We ran RPBE//rev-vdW-DF2 on the reaction H2* → 2 H* on Ir(111) precovered with 5.8 I per nm² (1.03 nm² cell) (remark: no saddle, as the path falls straight to the products) and found that its energy of the proposed path's top above the separately adsorbed products is 0.77 eV and its energy of the proposed path's top relative to the gas-phase reactant is 0.16 eV.